Computed values

Compound	Space group	Functional	Result
CoNi3Si8	I4/mmm, tetragonal	r²SCAN	density 5.00 g/cm³; energy above competing phases -19 meV/atom; cohesive energy 5.06 eV/atom; states at Fermi level 0.11 per eV per atom
Co2ZnAl	Fm-3m, cubic	r²SCAN	largest atomic moment 0.70 μB; magnetisation 0.00 T; size of the spin polarisation at Fermi level 0.00 %; lead of parallel spins over the best other order -17.1 meV per magnetic atom
Sc2MgCu2	P4/mbm	r²SCAN	density 4.40 g/cm³; energy above competing phases -6 meV/atom; cohesive energy 3.74 eV/atom; states at Fermi level 1.01 per eV per atom
LiBC	P6_3/mmc, hexagonal	r²SCAN+rVV10	bulk modulus 160 GPa